- amorphous SiO2 with 4.1 OH per nm², carrying the product of O-H* + Mo(C6H6)2 → O-Mo(C6H6)(C6H6·H)*, H2 adsorbed, surface cell area 1.45 nm², p = 10 Pa: transition-state theory on HSE06-D3(BJ)//r2SCAN+rVV10 (remark: not checked against measurements; one patch of a glass that a learned potential made; the precursor's own reaction is doubtful; the slab has a lower form) log10(equilibrium coverage) of the molecularly adsorbed species at 250 °C, as a fraction of sites and with reactions neglected -7.9
- amorphous Al2O3 with 7.2 OH per nm², MoF6 adsorbed on a full inhibitor layer of (dimethylamino)trimethylsilane (bound by SiMe3(NMe2) + H* → SiC3H9* + C2H7N; 2.7 per nm²), less one molecule per cell,, 1.11 nm² cell, gas at 10 Pa: transition-state theory on r2SCAN+rVV10 (remark: not checked against measurements; one patch of a glass that a learned potential made; the slab has a lower form; with estimated vibrations) log10(equilibrium coverage) of the molecularly adsorbed species at 400 °C, as a fraction of sites and with reactions neglected -6.2
- amorphous Si3N4 surface with 4.3 NH2 nm⁻² and 4.3 NH nm⁻², MoO2Cl2 adsorbed on a full inhibitor layer of benzoic acid (bound by PhCOOH + NH2* → C7H5O2* + NH3; 4.3 per nm²), less one molecule per cell,, surface cell area 1.16 nm², p = 10 Pa: transition-state theory on HSE06-D3(BJ)//r2SCAN+rVV10 (remark: not checked against measurements; one patch of a glass that a learned potential made; the slab has a lower form; with estimated vibrations) log10(equilibrium coverage) of the molecularly adsorbed species at 400 °C, as a fraction of sites and with reactions neglected -7.7
- Ru(0001), with a full layer of H in fcc hollows, (dimethylamino)trimethylsilane adsorbed, 1.01 nm² cell, gas at 10 Pa: transition-state theory on optB88-vdW//r2SCAN+rVV10 (remark: not checked against measurements; another reaction may be faster) log10(equilibrium coverage) of the molecularly adsorbed species at 250 °C, as a fraction of sites and with reactions neglected -6.0